DFT results

| compound | system | theory | remark | quadrupole coupling C_Q of ¹⁷O [MHz] |
|---|---|---|---|---|
| low-density amorphous InGaZnO4 (4.75 g/cm³) | O atom (bonded to 2 In and 1 Ga; 3.22 Å from the defect) at interstitial H (charge +1; as a hydroxyl; nearest metals Ga at 2.5 Å, Ga at 2.5 Å, Zn at 2.6 Å, In at 2.9 Å and In at 3.2 Å) | HSE06 on r2SCAN geometries | such values missed their lab check; a learned potential made the glass; the structure isn't a minimum in HSE06 | 5.47 |